Computed values

Sr5Zr4O13 in the Ruddlesden-Popper structure (stress-free, space group Cmc21, the ideal Ruddlesden-Popper cell's axes a ≤ b, single domain at 0 K and fixed strain) was studied in PBEsol (remark: not checked against measurements; the cell is polar, so this may be a frozen ferroelectric's response), where its static relative permittivity along the a axis equals 34.0, its b-axis static dielectric constant equals 34.0 and its static dielectric constant along c equals 24.7.